Computed values

| compound | case | theory | remark | result |
|---|---|---|---|---|
| freestanding ZrO2 membrane with (-111) faces and 6 cation layers, derived from the monoclinic P21/c polymorph | both faces carrying 2 H2O each, Y-doped (2 Y for Zr, 1 V_O) per 44 Å² cell, dopants just beneath the outermost cation layer | LDA on r²SCAN+rVV10 geometries | not checked against measurements | solution energy (taking up bixbyite Y2O3 and giving off monoclinic ZrO2) 0.372 eV per Y |
| freestanding (101)-oriented tetragonal Hf0.5Zr0.5O2 (P42/nmc) thin film with a thickness of 6 cation layers | indexed on a 3.6 × 3.6 × 5.2 Å cell, Hf and Zr in alternate planes, with 2 H2O taken up on each face, doped with 2 Y for Hf and 1 O vacancy per 45 Å² cell, dopants in the middle layers | PBEsol on r²SCAN+rVV10 geometries | not checked against measurements | solution energy (taking up bixbyite Y2O3 and giving off monoclinic HfO2) -0.297 eV per Y |